DFT (PBEsol) run on MgPt [P4/mmm, tetragonal] finished: intrinsic resistivity at 300 K = 2.6 uOhm cm
DFT (PBEsol) run on HfCo2B2 [I4/mmm, tetragonal] finished: intrinsic resistivity at 300 K = 7.4 uOhm cm
DFT (PBEsol) run on LiMgGa2 [P4/mmm, tetragonal] finished: intrinsic resistivity at 300 K = 7.3 uOhm cm
DFT (PBEsol) run on Lu2GeTe [R-3m, rhombohedral] finished: intrinsic resistivity at 300 K = 23.4 uOhm cm
r2SCAN meta-GGA run on YbZnGe [P6_3mc, hexagonal] finished: intrinsic resistivity at 300 K = 22.5 uOhm cm
r2SCAN meta-GGA run on LuCd3 [Cmcm, orthorhombic] finished: intrinsic resistivity at 300 K = 14.3 uOhm cm
r2SCAN meta-GGA run on YCdSn [I4/mmm] finished: intrinsic resistivity at 300 K = 17.6 uOhm cm
r2SCAN meta-GGA run on ScNbB4 [Pmmm, orthorhombic] finished: intrinsic resistivity at 300 K = 8.8 uOhm cm